[r2SCAN] N dangling bond (backed by two Si) near the interface of SiO2 on Si3N4 (model 2), distance from interface 1 into the amorphous Si3N4: 5.1 Å (remark: one site in one model; the glass itself may hold the carrier; the same calculation in HSE06 missed its lab check): Fermi level above the amorphous Si3N4 VBM at which charge states 0 and -1 have equal formation energy = 0.52 eV